DFT results

| Crystal | Symmetry | Functional | Result |
|---|---|---|---|
| PdCu2K2Cl6 | C2/m, monoclinic | r2SCAN+rVV10 | EFG tensor eigenvalue Vzz for K -1.45 ×10²¹ V/m²; K quadrupolar asymmetry parameter ηQ 0.54; K quadrupolar coupling magnitude 2.12 MHz; frequency of the uppermost K NQR line 1.11 MHz; EFG tensor eigenvalue Vzz for Cu 10.4 ×10²¹ V/m²; Cu quadrupolar asymmetry parameter ηQ 0.24 |
| MgZrAu2Ga2 | P-6m2 | r2SCAN | EFG tensor eigenvalue Vzz for Mg -1.02 ×10²¹ V/m²; Mg quadrupolar asymmetry parameter ηQ 0.00; Mg quadrupolar coupling magnitude 4.91 MHz; frequency of the uppermost Mg NQR line 1.47 MHz; EFG tensor eigenvalue Vzz for Zr 1.25 ×10²¹ V/m²; Zr quadrupolar asymmetry parameter ηQ 0.00 |
| Al3Zn4MgLa2 | P-4m2, tetragonal | r2SCAN | 11 component of the elastic stiffness tensor in Voigt notation 134 GPa; 12 component of the elastic stiffness tensor in Voigt notation 29.0 GPa; 13 component of the elastic stiffness tensor in Voigt notation 48.6 GPa; 33 component of the elastic stiffness tensor in Voigt notation 111 GPa; 44 component of the elastic stiffness tensor in Voigt notation 54.3 GPa; 66 component of the elastic stiffness tensor in Voigt notation 47.6 GPa |
| Ca3Cu11 | Immm | r2SCAN | unscreened free-electron (Drude) plasma energy 5.27 eV; unscreened plasma energy (minimum over polarisation directions) 4.18 eV; lowest volume plasmon energy Ep 7.52 eV; negative of the ratio of the real to the imaginary part of the permittivity at 633 nm 1.0; solar absorptance αs (opaque) 29 %; visible light transmittance of a 10 nm film 39 % |
| Ga2CaBr4 | C2/m, monoclinic | r2SCAN+rVV10 | splitting of the top two valence bands 0.76 eV |
| Ru2ScSi2 | Pbcm, orthorhombic | r2SCAN | n(Sc 3d) per atom summed over filled states 1.9; Sc 3d-band center vs. EF (occupied states) -2.53 eV; n(Ru 4d) per atom summed over filled states 7.5; Ru 4d-band center vs. EF (occupied states) -3.00 eV; n(Si 3p) per atom summed over filled states 2.8; Si 3p-band center vs. EF (occupied states) -4.15 eV |
| AlTc4Ti | Cmmm, orthorhombic | r2SCAN | average volume per atom 14.3 Å³ per atom |
| Sr2GdSbO6 | P21/c | r2SCAN | magnetic moment 0.00 μ_B/atom |
| Ca2Co2Rh3B4 | Fmmm | r2SCAN | Co quadrupolar coupling magnitude 20.9 MHz; frequency of the uppermost Co NQR line 4.31 MHz; EFG tensor eigenvalue Vzz for B 0.71 ×10²¹ V/m²; B quadrupolar asymmetry parameter ηQ 0.46; B quadrupolar coupling magnitude 0.692 MHz; frequency of the uppermost B NQR line 0.358 MHz |
| Au4Mg | Imma, orthorhombic | r2SCAN | DOS at EF 0.28 per eV per atom |
| In5Au12Si2 | C2/m, monoclinic | r2SCAN | EFG tensor eigenvalue Vzz for Si 0.64 ×10²¹ V/m²; Si quadrupolar asymmetry parameter ηQ 0.68 |
| BiGaBa | P63mc, hexagonal | r2SCAN+rVV10 | ρλ along the worst axis 281 ×10⁻¹⁶ Ω m² |
| LaPt2CuGa | I-4m2 | r2SCAN | Re(ε) at 633 nm -0.75; imaginary part of the dielectric function at 633 nm 15 |
| Rh4NiY2As3 | P-4m2, tetragonal | r2SCAN | spontaneous magnetization 0.048 T; spin polarization at EF -31 % |
| PbRa2F6 | Immm, orthorhombic | HSE06 | theoretical direct gap Eg^dir 6.66 eV; theoretical Eg (with SOC) 5.80 eV; theoretical lowest direct energy gap with spin–orbit effects 6.22 eV |
| Al4IrRhY2 | Amm2, orthorhombic | r2SCAN | plasma frequency 3.99 eV; r.m.s. Fermi speed 4.33 ×10⁵ m/s; λ × ρ0 14.4 ×10⁻¹⁶ Ω m²; minimum plasma frequency 3.43 eV; largest principal plasma frequency 4.57 eV; resistivity–mean free path product along the best axis 11.5 ×10⁻¹⁶ Ω m² |